DFT results

DFT (r2SCAN) predicts that FeMnLaC2 (I-4m2) has an elastic constant (C11) of 279 GPa, an elastic constant (C12) of 129 GPa, an elastic constant (C13) of 94.5 GPa, an elastic constant (C33) of 262 GPa, an elastic constant (C44) of 59.6 GPa and an elastic constant (C66) of 161 GPa.
DFT (r2SCAN) predicts that Zr2CoS4 (Cm) has an elastic constant (C46) of -13.2 GPa.
r2SCAN+U predicts that Ni3MnP4O16 (Pm) has an elastic constant (C46) of -2.0 GPa.
DFT (r2SCAN) gives AuY6Se3S2 (C2/m) an elastic constant (C46) of 20.6 GPa.
DFT (r2SCAN) predicts that Ca2Pd2Sn (C2/c) has an elastic constant (C46) of 1.6 GPa.
DFT (r2SCAN) predicts that MgB2O(OH)6 (P42/n) has an elastic constant (C11) of 91.3 GPa, an elastic constant (C12) of 48.5 GPa, an elastic constant (C13) of 24.8 GPa, an elastic constant (C33) of 132 GPa, an elastic constant (C44) of 39.4 GPa and an elastic constant (C66) of 63.1 GPa.
DFT (r2SCAN) predicts that Nb2VAlB8 (P6/mmm) has an elastic constant (C11) of 634 GPa, an elastic constant (C12) of 81.7 GPa, an elastic constant (C13) of 122 GPa, an elastic constant (C33) of 429 GPa and an elastic constant (C44) of 131 GPa.
r2SCAN+U predicts that NiCrO5P (C2/c) has an elastic constant (C11) of 349 GPa, an elastic constant (C12) of 132 GPa, an elastic constant (C13) of 120 GPa, an elastic constant (C22) of 309 GPa, an elastic constant (C23) of 110 GPa and an elastic constant (C33) of 241 GPa.
DFT (r2SCAN) predicts that GaRuNiV (I-4m2) has an elastic constant (C11) of 280 GPa, an elastic constant (C12) of 206 GPa, an elastic constant (C13) of 190 GPa, an elastic constant (C33) of 323 GPa, an elastic constant (C44) of 93.9 GPa and an elastic constant (C66) of 161 GPa.
r2SCAN+rVV10 predicts that Tl3SbS4 (P-1) has an elastic constant (C45) of -1.7 GPa, an elastic constant (C46) of 0.5 GPa and an elastic constant (C56) of -0.6 GPa.
DFT (r2SCAN) predicts that Ca4Ag3Au (Pmm2) has an elastic constant (C11) of 48.6 GPa, an elastic constant (C12) of 33.4 GPa, an elastic constant (C13) of 32.2 GPa, an elastic constant (C22) of 66.1 GPa, an elastic constant (C23) of 37.8 GPa and an elastic constant (C33) of 60.4 GPa.
r2SCAN+U gives AgZnNiF6 (C2/c) an elastic constant (C11) of 141 GPa, an elastic constant (C12) of 76.0 GPa, an elastic constant (C13) of 66.6 GPa, an elastic constant (C22) of 115 GPa, an elastic constant (C23) of 60.3 GPa and an elastic constant (C33) of 81.7 GPa.
DFT (r2SCAN) predicts that BaCu2Si (R-3m) has an elastic constant (C11) of 151 GPa, an elastic constant (C12) of 46.2 GPa, an elastic constant (C13) of 22.8 GPa, an elastic constant (C33) of 108 GPa, an elastic constant (C44) of 12.7 GPa and an elastic constant (C14) of -3.9 GPa.
DFT (r2SCAN) predicts that Pd3Bi2Sb (Cmcm) has an elastic constant (C11) of 125 GPa, an elastic constant (C12) of 102 GPa, an elastic constant (C13) of 83.3 GPa, an elastic constant (C22) of 135 GPa, an elastic constant (C23) of 82.7 GPa and an elastic constant (C33) of 147 GPa.
DFT (r2SCAN) predicts that SrB2H8 (Pbcn) has an elastic constant (C11) of 29.2 GPa, an elastic constant (C12) of 19.4 GPa, an elastic constant (C13) of 16.2 GPa, an elastic constant (C22) of 35.2 GPa, an elastic constant (C23) of 18.6 GPa and an elastic constant (C33) of 43.5 GPa.
DFT (r2SCAN) predicts that Ni2TbB2 (C2/c) has an elastic constant (C11) of 320 GPa, an elastic constant (C12) of 121 GPa, an elastic constant (C13) of 97.2 GPa, an elastic constant (C22) of 214 GPa, an elastic constant (C23) of 158 GPa and an elastic constant (C33) of 291 GPa.